Computed values

At the PET-OMat-S (machine-learned potential) level, a neutral vacant platinum site (next to 3 Se and 3 Te) in trigonal PtSeTe (P-3m1) (36-atom cell, from the pure elements) (remark: doubtful: it includes the strain energy of another functional's geometry) shows a ΔE<sub>f</sub> of 2.30 eV.
According to r2SCAN+rVV10, carbon on the oxygen site in spinel magnesium orthogermanate (1 in 32) has a total magnetization of the cell of 2 μB and a highest spin magnetic moment among all atomic sites of 1.090 μB.
At the r²SCAN level, a neutral hafnium antisite on the niobium site in triclinic Nb<sub>2</sub>Ta<sub>4</sub>HfC<sub>7</sub> (P-1) (28-atom cell) shows a mean outward relaxation of the nearest neighbours around the defect of 0.014 Å and a maximum host-atom displacement of 0.022 Å.
According to r²SCAN, thallium on the indium site in monoclinic Al<sub>4</sub>GaInSb<sub>6</sub> (Pm) (1 in 4) has an energy of substitution of 0.75 eV.
According to TM, hexagonal TiSc<sub>2</sub>B<sub>6</sub> (10-10) (P6/mmm) (18.5 Å film) has a N(E) within ~0.2 eV of E<sub>F</sub> of 0.311 states/eV per atom.
According to mTASK, orthorhombic SrLiP (Pnma) has a m<sub>e</sub>* of 0.55 m_e.
At the WC level, the (110) surface of Sc3PdNi2 (P4/mmm) (4.5 Å film) shows an E<sub>vac</sub> − E<sub>F</sub> of 2.74 eV.
According to SevenNet-0 (machine-learned potential), monoclinic HfS<sub>2</sub>Cl<sub>2</sub> (C2/m) (remark: doubtful: it includes the strain energy of another functional's geometry) has an E<sub>form</sub> of -1.41 eV per atom.
According to r²SCAN, tetragonal TaGeSb (P4/nmm) has a cell parameter a of 3.742 Å, a c-axis length of 8.165 Å, a mass per unit volume of 10.90 g/cm3, a mean nearest-neighbour distance of 2.758 Å and a shortest interatomic distance of 2.646 Å.
According to HSE06, tellurium on the sulfur site in a sheet of NbS<sub>2</sub>H (1 in 18) (remark: doubtful) has an electron affinity of 4.04 eV.
At the HSE06 level, triclinic ScY<sub>2</sub>La<sub>3</sub>Te<sub>6</sub> (P-1) shows a N(E) within ~0.4 eV of E<sub>F</sub> of 0.519 states/eV per atom.
According to rev-vdW-DF2, IrI₃ (C2/m) has an E<sub>form</sub> of -0.39 eV per atom.
According to r2SCAN+SOC, a neutral vacant lanthanum site in tetragonal PtLa<sub>4</sub> (I4/m) (25-atom cell, Pt-rich) (remark: doubtful: it includes the strain energy of another functional's geometry) has a ΔE<sub>f</sub> of 0.30 eV.
According to MACE-MPA-0 (machine-learned potential), monoclinic Nb<sub>2</sub>ScYO<sub>8</sub> (P2) has a V/N of 12.7 Å³/atom.
According to r²SCAN, Sn substituting for Zr in YZr2N3 (P-3m1) (1 in 8) has a N(E) within ~0.4 eV of E<sub>F</sub> of 0.280 states/eV per atom.
At the r²SCAN level, a neutral phosphorus antisite on the platinum site in rhombohedral Pt<sub>3</sub>Y<sub>8</sub>PSe<sub>4</sub> (R-3m) (32-atom cell) shows a N(E) within ~0.4 eV of E<sub>F</sub> of 0.577 states/eV per atom.
According to rSCAN, TiFeP (P-62m) (remark: doubtful: it includes the strain energy of another functional's geometry) has an E<sub>form</sub> of -0.97 eV per atom.
At the r²SCAN level, monoclinic AlAu<sub>8</sub>Pd<sub>2</sub> (1 0 0) (C2/m) (6.9 Å film) shows a theoretical E<sub>gap</sub> of 0.00 eV.
According to PBEsol, rhombohedral Al<sub>4</sub>AgNi<sub>3</sub> (11-20) (R3m) (4.1 Å film) (remark: doubtful: the cells may differ in a second way, such as a distortion that only some of them made, so their differences needn't come from the stated change) has a N(E) within ~0.2 eV of E<sub>F</sub> of 0.892 states/eV per atom, a spin polarization around the Fermi energy of -40.40 % and a highest spin magnetic moment among all atomic sites of 0.787 μB.
At the PBEsol level, VCoGe (Pnma) shows a N(E) within ~0.4 eV of E<sub>F</sub> of 0.909 states/eV per atom.
At the r²SCAN level, phosphorus on the arsenic site in rhombohedral CuGeAsS (R3m) (12.5% P) shows a N(E) within ~0.4 eV of E<sub>F</sub> of 0.091 states/eV per atom.
At the r²SCAN level, tetragonal AlIrSc<sub>2</sub> (P4/mmm) shows a cell parameter a of 3.321 Å and a c-axis length of 6.503 Å.
According to r²SCAN, a slab cut parallel to the (110) plane of GaZnSc<sub>2</sub> (about 9 Å thick, with Al for the outermost Ga) has a N(E) within ~0.2 eV of E<sub>F</sub> of 0.864 states/eV per atom.
According to HISS, monoclinic Sn<sub>2</sub>Au<sub>3</sub>Pd<sub>4</sub> (0 1 0) (C2/m) (4.1 Å film) (remark: doubtful: it includes the strain energy of another functional's geometry) has a surface energy γ of 1.14 J/m².
According to PBEsol, trigonal Li<sub>2</sub>TeF<sub>6</sub> (P-31m) has a harmonic mean of the directional hole effective masses of 1.418 m_e, an arithmetic mean of the Voigt and Reuss shear moduli of 31.18 GPa, a modulus of elasticity (Hill average) of 78.78 GPa, a stiffness matrix element C11 of 88.37 GPa and a stiffness matrix element C12 of 30.41 GPa.
According to r²SCAN, a neutral Sc vacancy in Sc6O (P-31m) (28-atom cell) has a mean outward relaxation of the nearest neighbours around the defect of 0.213 Å and a maximum host-atom displacement of 0.213 Å.
At the PBEsol level, a neutral aluminum antisite on the silver site in orthorhombic SnAlAgSe<sub>4</sub> (Imma) (28-atom cell, from the pure elements) shows a ΔE<sub>f</sub> of -0.92 eV.
According to HSE06, tetragonal TlHgCl (1 0 0) (P4/nmm) (10.9 Å film) has an electron affinity of 3.64 eV.
According to r²SCAN, a slab cut parallel to the (110) plane of NbTi<sub>2</sub>Sb (about 10 Å thick (on the ordered crystal's own axes), with Bi for the outermost Sb) has an E<sub>vac</sub> − E<sub>F</sub> of 4.18 eV.
At the r2SCAN+rVV10 level, Zn substituting for Li in Li2OsCl6 (R-3) (1 in 8) shows a cell parameter a of 6.167 Å, a c-axis length of 17.11 Å, a mean dopant–neighbour distance over the 6 closest atoms of 2.462 Å and a volume change per atom of 0.553 %.
At the PBEsol level, CoRhF6 (R-3) shows a N(E) within ~0.2 eV of E<sub>F</sub> of 0.660 states/eV per atom, a spin polarization around the Fermi energy of -89.75 %, an arithmetic mean of the Voigt and Reuss shear moduli of 35.14 GPa, a modulus of elasticity (Hill average) of 82.36 GPa, a stiffness matrix element C11 of 77.60 GPa and a stiffness matrix element C12 of -1.74 GPa.
At the r²SCAN level, a neutral vacant barium site (12-fold site) in monoclinic Sn<sub>3</sub>Al<sub>2</sub>Ba<sub>3</sub> (P2<sub>1</sub>/m) (32-atom cell) shows a total magnetization of the cell of 0.002 μB and a highest spin magnetic moment among all atomic sites of 0.012 μB.